rev-vdW-DF2 gives CCHCHCHCO* → CHCHCHC* + CO* on Rh(211) (remark: this method missed its lab check) an ETS − EIS, with the adsorbed reactant as initial state of 0.73 eV.
RPBE//rev-vdW-DF2 predicts that the reaction CF3C(O)CC(CF3)O* → CF2C(O)CC(CF3)O* + F* on Al-terminated θ-CuAl2(001) has an ETS − EIS, with the adsorbed reactant as initial state of 0.12 eV.
r²SCAN+rVV10//rev-vdW-DF2 predicts that the CH₃C(CH)CH* fragmentation step giving CH₃CCH* + CH* on an IrAl(110) slab with an Al/Ir mixed termination (remark: the same calculation in rev-vdW-DF2 missed its lab check) has an ETS − EIS, with the adsorbed reactant as initial state of 1.20 eV.
optB88-vdW//rev-vdW-DF2 gives the reaction SiH2Br2* → SiH2Br* + Br* on Si-terminated tetragonal MoSi2(112) (remark: the same calculation in rev-vdW-DF2 missed its lab check) an ETS − EIS, with the adsorbed reactant as initial state of 0.30 eV and a TS energy vs. gas-phase reactant of -0.25 eV.
RPBE//rev-vdW-DF2 predicts that CH₃NCH₂(ads) → CH₃N(ads) + CH₂(ads) on CoSi₂(111) with Si termination has an ETS − EIS, with the adsorbed reactant as initial state of 1.03 eV and a TS energy vs. gas-phase reactant of 0.49 eV.
optB88-vdW//rev-vdW-DF2 gives CH₃C(C)O(ads) → CH₂C(C)O(ads) + H(ads) on the Mo(110) surface (remark: the same calculation in rev-vdW-DF2 missed its lab check) an ETS − EIS, with the adsorbed reactant as initial state of 0.65 eV.
rev-vdW-DF2 predicts that the reaction Ru(Me-amd)(CO)* → Ru(CO)* + Me-amd* on Ru/Si-terminated CsCl-type RuSi(110) (Me-amd: N,N'-dimethylacetamidinate) (remark: this method missed its lab check) has an ETS − EIS, with the adsorbed reactant as initial state of 0.83 eV.
RPBE//rev-vdW-DF2 predicts that the reaction SiBrI* → SiI* + Br* on Si-terminated TaSi2(10-12) has an ETS − EIS, with the adsorbed reactant as initial state of 0.21 eV.